Simulation summary

The neutral bismuth self-interstitial (Bi_i) in Pd3Bi2S2 (palladium bismuth sulfide) (I213) (cell size N_atoms = 28) was studied in HISS, where its DOS near EF (about ±0.4 eV) equals 0.256 states/eV per atom.

Within HSE06, a neutral silicon vacancy defect (VSi) (next to 5 Hf, 1 Mo and 3 Ta) in Hf2TaMoSi2 (hafnium tantalum molybdenum silicide) (Pmn21) (cell size N_atoms = 24) is found to have a DOS near EF (about ±0.4 eV) of 0.341 states/eV per atom.

Within LDA, a neutral aluminum-on-scandium antisite defect (AlSc) (site 3 of 4) in Sc9ZrAl2 intermetallic (P4/mmm) (cell size N_atoms = 24) is found to have a DOS near EF (about ±0.4 eV) of 1.298 states/eV per atom.

A neutral Al interstitial in HfPt5Al (P4/mmm) (28-atom cell) was studied in OFR2, where its DOS near EF (about ±0.4 eV) equals 0.141 states/eV per atom.